DFT results

compound & space group & system & theory & computed energy gap [eV] & experimental value \\
\hline
Sc4InN5 & C2/m & -2% uniaxial strain along [100] & DFT-PBE & 0.63 & - \\
SbNbO4 & Cmmm & - & HSE06@PBE & 1.42 & SbNbO4 (Pna21): band gap 3.1 eV (powder) \\
Sn2GeSiO8 & P2 & - & RPBE+D3 & 2.27 & - \\
tungsten hexachloride (WCl6) & Im-3m & +1% biaxial strain parallel to (001) & GW (G0W0@PBE) & 3.94 & - \\